| compound | space group | case | method | remark | result |
|---|---|---|---|---|---|
| Ni-Al compound NiAl | Pm-3m | freestanding 0.61-nm-thick (110)-oriented thin film, 3 atomic layers, with 8.6 Cl atoms/nm² adsorbed in an ordered layer on the top face | r2SCAN | this method missed its lab check on elements' work functions | WF (avg. of top and bottom faces) 4.69 eV |
| isolated Sb atom on substrate-free 1H-NbS$_2$ single layer with a through-thickness S divacancy, one S atom missing from each face at the same lateral site | - | where it lands, in a periodic sheet of 46 atoms | rev-vdW-DF2 | - | work function Φ from the vacuum level on the atom's side 5.98 eV |
| TiN (titanium nitride) | Fm-3m | free-standing wire, 0.63 nm across and running along [111],, 24 atoms per repeat, as Ti12N12 | PBEsol on rescaled r²SCAN geometries | this method missed its lab check on elements' work functions | WF 3.14 eV |
| clean (111) facet of Cu | - | inhibitor layer of trimethoxy(propyl)silane (bound by Si(nPr)(OMe)3 → SiC6H15O3* + ½ H2), 1.48 nm² cell, 0.7 molecules per nm² | r²SCAN+rVV10 | this layer may not form | E$_{vac}$ − E$_F$ 3.87 eV |
| adsorbed CHC layer on Si-terminated h-MoSi$_2$(10-11) | - | 1.07 nm² cell | rev-vdW-DF2 | the surface itself rearranges | Φ at 8.4 adsorbates per nm² 3.77 eV; q$_{Bader}$ per adsorbate (average, 8.4 nm⁻²) -1.69 e; Φ at 9.4 adsorbates per nm² 3.41 eV; q$_{Bader}$ per adsorbate (average, 9.4 nm⁻²) -1.65 e; Φ at 12.2 adsorbates per nm² 3.45 eV; q$_{Bader}$ per adsorbate (average, 12.2 nm⁻²) -1.51 e |
| Nb | Im-3m | freestanding 3.05-nm-thick (110)-oriented thin film, 13 atomic layers | r2SCAN | this method missed its lab check on elements' work functions | WF 4.57 eV |
| TiSi (titanium silicide) | Pnma | freestanding 1.25-nm-thick (001)-oriented thin film, 20 atomic layers, both faces Si/Ti-terminated and cut 1.13 Å above the next Si/Ti layer | r2SCAN | this method missed its lab check on elements' work functions | WF 3.91 eV |
| atomic Ta adlayer on Si-terminated TaSi$_2$(10-12) | - | 1.53 nm² cell | rev-vdW-DF2 | at best metastable in rev-vdW-DF2; lies above a mixture of thinner and denser layers in rev-vdW-DF2; may be far too high, as forms that rebuild the surface were set aside | Φ at 7.9 adsorbates per nm² 4.01 eV; q$_{Bader}$ per adsorbate (average, 7.9 nm⁻²) 0.33 e |
| Ru | P63/mmc | free-standing 1.22 nm diameter [0001] nanowire, 37 atoms per repeat | r2SCAN | this method missed its lab check on elements' work functions; magnetic here, unlike the bulk, perhaps spuriously | WF 4.50 eV |
| adlayer of hfac on Ir(111) | - | 1.61 nm² cell, hfac: hexafluoroacetylacetonate | rev-vdW-DF2 | a forced packing, past saturation | Φ at 3.7 adsorbates per nm² 6.18 eV; q$_{Bader}$ per adsorbate (average, 3.7 nm⁻²) -0.62 e |
| V grown pseudomorphically on monolayer MoS$_2$ | - | 1 monolayer | r²SCAN+rVV10 | - | work function (WF) 3.87 eV; shortest distance between the first layer and substrate S atoms 2.30 angstrom; Bader partial charge per atom in the first layer 0.74 e; magnitude of the Hirshfeld spin moment per top-layer atom 2.21 Bohr magnetons; surface d-band center vs. E$_F$, top layer 0.34 eV |
| an adlayer of acac on Al/Rh-terminated RhAl(110) | - | 1.01 nm² cell, acac: acetylacetonate | rev-vdW-DF2 | - | Φ at 4.0 adsorbates per nm² 3.17 eV; q$_{Bader}$ per adsorbate (average, 4.0 nm⁻²) -0.97 e |